Simulation summary

reaction acac* + HI* → Hacac* + I* on Rh(111), Hacac: acetylacetone (enol), acac: acetylacetonate | rev-vdW-DF2 (remark: this method missed its lab check; no saddle, as the path falls straight to the products; the top lies below the separated reactants or products) | maximum energy along the proposed reaction path, relative to the separately adsorbed reactants -0.10 eV
bimolecular surface reaction of Al(CH$_{3}$)$_{3}$ and WF$_{6}$ adsorbates to Al(CH$_{3}$)$_{3}$F and WF$_{5}$ adsorbates on the (110) face of tungsten | RPBE//rev-vdW-DF2 (remark: an adsorbed state has a lower form, perhaps behind a barrier; no saddle, as the path falls straight to the products; further bonds break past the saddle) | maximum energy along the proposed reaction path, relative to the separately adsorbed reactants 0.05 eV